pristine β-Si3N4(0001), Cl atom (bonded to Si, and to Si of the surface; Cl-Si 2.28 Å, Cl-surface Si 2.28 Å) of intact adsorbed SiCl4, coverage 0.67 per nm²; r2SCAN+rVV10 (remark: the surface is metastable, as it has a lower form; at best metastable, as a reacted form is lower); height above the adsorbate-free surface's top heavy atom: 1.5 Å
amorphous In-Ga-Zn oxide (In:Ga:Zn = 2:1:1), O atom (of a hydroxyl; neighbours Zn at 2.01 Å (which has 4 O), In at 2.29 Å (6 O), In at 2.40 Å (5 O); H at 0.993 Å; 0.99 Å from the defect) at interstitial H (charge +1; as a hydroxyl; nearest metals Zn at 2.3 Å, Zn at 2.3 Å, In at 2.6 Å, Ga at 2.8 Å and In at 3.0 Å); LAK on r2SCAN geometries (remark: such values missed their lab check; a learned potential made the glass); quadrupole coupling C_Q of ¹⁷O: -4.65 MHz; field-gradient asymmetry η: 0.36
a free-standing (010) film of 6 cation layers cut from monoclinic (P21/c) HfO2, with 4 H2O taken up on each face per 26 Å² cell; r2SCAN+rVV10 (remark: this method missed its lab check); surface energy (mean of both faces, relative to the crystal and free H2O at 0 K): -1.09 J/m²; energy change from the bare film (per H2O taken up, negative if favorable): -1.186 eV
bare (110) face of tungsten, reaction [C2H3O2]* + WCl5 → Cl* + [C2H3O2]WCl4* at a full inhibitor layer of acetic acid (bound by AcOH → C2H3O2* + ½ H2; 7.4 per nm²), less one molecule per cell,, 1.48 nm² cell; optB88-vdW//r2SCAN+rVV10 (remark: not checked against measurements; a structure isn't fully relaxed; from a constrained structure, not a true saddle; the adsorbed precursor is ionized, so this holds only at about one per cell; the true top may be higher); activation barrier (from the adsorbed state): 2.21 eV
wurtzite Al0.75Sc0.25N with Y on 16.7% of the cation sites, (0001) film at +2% biaxial strain, one quasi-random Al28Sc12Y8N48 cell; r2SCAN+rVV10 (remark: this method missed its lab check); optical permittivity perpendicular to c: 5.28; optical permittivity along c: 5.50
amorphous SiN:H containing 20 at.% hydrogen (modeled as Si44N62H26), reaction Si-N + H2O → Si-OH + H-N of one molecule with one Si-N bond, at one 1.79 Å bond picked for a low transition state and for a low product, with the attacked Si bonded to 1 H and 3 N, and the leaving N to 1 H and 2 Si at angles of 109° and 136° to the bond; PBE0-D3(BJ) on r2SCAN+rVV10 geometries (remark: barely checked against measurements; the glass is a bond-switching model; probably about 0.2 eV too low, to judge by coupled cluster on molecules); activation barrier (from the molecule's lowest state beside the bond): 0.65 eV
monoclinic zirconium oxide (#14), point defect V_Zr, net spin 0 μB at charge -2 and 1 μB at charge -3, in a metastable form at charge -3; DFT-HSE06 (remark: one charge is never the lowest (negative U); the carrier changes its orbital on the way; one vibration describes it poorly; the host also self-traps holes; from an extrapolated curve; such barriers missed their lab check, and real ones can be far lower); Marcus capture barrier (hole capture at charge -3): 0.11 eV
gas-phase reaction ZnCl(NC4H8) → ZnCl + NC4H8, NC4H8: pyrrolidino; a collision-limit estimate on CCSD(T)//PBE0-D3(BJ) (remark: not checked against measurements); log10 of an upper bound on the high-pressure rate constant in s⁻¹ (200 °C): -14.1; log10 of an upper bound on the high-pressure rate constant in s⁻¹ (300 °C): -8.4; log10 of an upper bound on the high-pressure rate constant in s⁻¹ (400 °C): -4.4
tantalum mononitride (#187), vacancy-assisted Ru migration, on N's site, paired with a vacancy of N; RPBE on r2SCAN geometries (remark: not checked against measurements; activation energies built on it missed their lab check); migration barrier (within the (001) plane): 3.69 eV; upper bound on the migration barrier (in all three dimensions): 4.59 eV; top of the highest hop in which the guest moves (above the lowest guest-vacancy pair): 1.71 eV
the gas-phase abstraction Ru(chd)(CO)3 + CH3 → Ru(cyclo[CH2CHCHCHCHCH])(CO)3 + CH4, chd: 1,3-cyclohexadiene; PBE0-D3(BJ)//ωB97X-D3(BJ) (remark: the same calculation in ωB97M-V missed its lab check on transition metals' reaction enthalpies); reaction enthalpy at 298 K: -73.6 kJ/mol
3C-carborundum (#216), point defect Sr_Si; DFT-HSE06; highest stable charge: 2 e
gaseous Te(vinyl)2; PBE0-D3(BJ); dipole moment: 0.78 D; HOMO energy: -5.84 eV; calculated HOMO-LUMO gap: 5.03 eV; zero-point energy: 220.3 kJ/mol; standard entropy at 298 K: 357 J/(mol K); harmonic wavenumber of the strongest infrared band: 1004 cm-1
octafluorocyclobutane adsorbed on Si(100)-(2×1), with one H on each dimer atom, coverage 0.85 per nm², intact; rev-vdW-DF2//r2SCAN+rVV10 (remark: not checked against measurements); adsorption energy (negative if bound): -0.24 eV
NH2 adsorbed on bare NiSi(010), in the setting Pnma, whose b is the shortest axis, coverage 0.89 per nm², intact; rev-vdW-DF2 (remark: not checked against measurements; may include a relaxation of the slab itself; the thin slab distorts; the surface is metastable, as it has a lower form); adsorption energy (negative if bound): -3.56 eV
AlCl3 adsorbed on α-cristobalite SiO2(101) with 4.9 Si-CH3 per nm², coverage 0.61 per nm², intact; RPA+rSE@PBEsol//r2SCAN+rVV10 (remark: not checked against measurements; counts from the monomer, though the vapour can be largely dimers); adsorption energy (negative if bound): -0.81 eV
a-In-Ga-O (cation ratio In:Ga = 1:1), O atom (bonded to 3 In and 1 Ga at 1.86 to 2.32 Å), defect-free, quenched sample 1; LAK on r2SCAN geometries (remark: such values missed their lab check; a learned potential made the glass); quadrupole coupling C_Q of ¹⁷O: -2.61 MHz
bare, unpassivated (001) surface of the C54 polymorph of TiSi2, surface Ti atom (bonded to 7 Si, and to N of the adsorbate; 0.1 Å below the adsorbate-free surface's top heavy atom) beside intact adsorbed N2, coverage 0.64 per nm²; r2SCAN ΔSCF on r2SCAN+rVV10 geometries (remark: its lab check passed, but had no case like this; the thin slab distorts; the surface is metastable, as it has a lower form; its calibration, in a metal, may not carry over; a bond of the surface opens); core-level Ti 2p3/2 binding energy (from the Fermi level, calibrated to one measured line): 453.71 eV
clean TiN(100), Si atom (bonded to C and 3 Cl, and to N of the surface) of intact adsorbed Si(nPr)Cl3, coverage 0.86 per nm²; RPBE ΔSCF on r2SCAN+rVV10 geometries (remark: its lab check passed, but had no case like this; at best metastable, as a reacted form is lower; a bond of the surface opens); core-level Si 2p3/2 binding energy (from the Fermi level, calibrated to one measured line): 102.31 eV
Cu2O(100) with 5.6 bridging OH per nm² (a model of copper's native oxide), carrying the product of Ru(EtCp)2 → C14H17Ru* + H* (by C-H scission, and then H2O leaves to the gas, taking the surface's OH with it), reaction Ru(EtCp)(C7H8)* + H2 → RuH(C7H8)* + EtCpH, 1.43 nm² cell, gas at 10 Pa; transition-state theory on optB88-vdW//r2SCAN+rVV10 (remark: not checked against measurements; the precursor's own reaction is doubtful; the reference surface relaxed to a lower form; the surface rearranged as it relaxed); Arrhenius activation energy of the reaction from the adsorbed state (250 °C): 1.78 eV; log10 of the rate constant of the reaction from the adsorbed state in s⁻¹ (250 °C): -6.0; log10 of the reverse rate constant in s⁻¹ (250 °C): 12.6; Arrhenius activation energy of desorption of the gaseous product (250 °C): 0.89 eV; log10 of the rate constant of desorption of the gaseous product in s⁻¹ (250 °C): 10.1; log10 of the reaction probability per collision (250 °C): -21.3
wurtzite GaN with Sc on 41.7% of the cation sites, with the dopants filling adjacent basal planes in turn, stress-free, Ga28Sc20N48 cell; DFT-PBEsol (remark: not checked against measurements); static permittivity perpendicular to c (at fixed strain): 11.78; static permittivity along c (at fixed strain): 12.92
elementary step POF3* + * → PF2O* + F* on Rh(111); optB88-vdW//rev-vdW-DF2 (remark: the same calculation in rev-vdW-DF2 missed its lab check; no saddle, as the path falls straight to the products); energy of the proposed path's top above the adsorbed reactant: 0.02 eV; energy of the proposed path's top relative to the gas-phase reactant: -0.50 eV
isolated neutral Be–V atom pair, lowest electronic state found, relative to the separate atoms; scalar-relativistic PBE0 (remark: not checked against measurements); interaction energy (0.07 Å apart): 11605.8 eV; interaction energy (0.1 Å apart): 6849.6 eV; interaction energy (0.125 Å apart): 4820.6 eV; interaction energy (0.15 Å apart): 3567.7 eV; interaction energy (0.2 Å apart): 2126.5 eV; interaction energy (0.25 Å apart): 1344.9 eV
tantalum disilicide (#180), point defect Zn_Si; RPBE on r2SCAN geometries (remark: not checked against measurements); solution energy (against bulk Zn and bulk Si): 0.65 eV
the gas-phase reaction ReCp(CO)2(NCMe) → ReCp(CO)(NCMe) + CO, NCMe: acetonitrile; PBE0-D3(BJ) (remark: not checked against measurements; a ground state's spin is unsure); bond dissociation enthalpy at 298 K: 295.2 kJ/mol; reaction entropy at 298 K and 1 bar: 158 J/(mol K)